Calculated properties

BaBr2Cl2In2 (No. 12) by rVV10 => S-wave velocity of the polycrystalline material 1.089 km s⁻¹, Debye temperature Θ_D from the average sound velocity 110.4 K
AsNaS2 (No. 15) by DFT (PBEsol) => S-wave velocity of the polycrystalline material 2.228 km s⁻¹, Debye temperature Θ_D from the average sound velocity 264.0 K
Br3ClKRbTl2 (No. 6) by DFT (PBEsol) => S-wave velocity of the polycrystalline material 1.260 km s⁻¹, Debye temperature Θ_D from the average sound velocity 127.8 K
AsCa2Mg2PSb2Sr2 (No. 8) by MACE-MPA-0 (machine-learned potential) => S-wave velocity of the polycrystalline material 2.490 km s⁻¹, Debye temperature Θ_D from the average sound velocity 268.6 K
AgFeO4 (No. 82) by DFT (PBEsol) => S-wave velocity of the polycrystalline material 1.749 km s⁻¹, Debye temperature Θ_D from the average sound velocity 237.1 K
B2PbS2Se2 (No. 5) by DFT (PBEsol) => S-wave velocity of the polycrystalline material 2.202 km s⁻¹, Debye temperature Θ_D from the average sound velocity 268.4 K
AgNa2ORbS (No. 31) by HSE06 hybrid DFT => S-wave velocity of the polycrystalline material 1.796 km s⁻¹, Debye temperature Θ_D from the average sound velocity 205.9 K
La6OSTe4 (No. 12) by MACE-MPA-0 (machine-learned potential) => S-wave velocity of the polycrystalline material 2.033 km s⁻¹, Debye temperature Θ_D from the average sound velocity 219.5 K
Ag2S5Sr2Th (No. 12) by DFT (PBEsol) => S-wave velocity of the polycrystalline material 2.064 km s⁻¹, Debye temperature Θ_D from the average sound velocity 240.4 K
Co3CrMo2Pt3Ta3 (No. 2) by PET-OMat-S (machine-learned potential) => S-wave velocity of the polycrystalline material 2.669 km s⁻¹, Debye temperature Θ_D from the average sound velocity 363.8 K
Be2Hg2S3Se (No. 6) by DFT (PBEsol) => S-wave velocity of the polycrystalline material 2.197 km s⁻¹, Debye temperature Θ_D from the average sound velocity 271.0 K
PdPt5Fe2 (I4/mmm) by DFT (PBEsol) (remark: not the ground state) => S-wave velocity of the polycrystalline material 2.289 km s⁻¹, Debye temperature Θ_D from the average sound velocity 315.1 K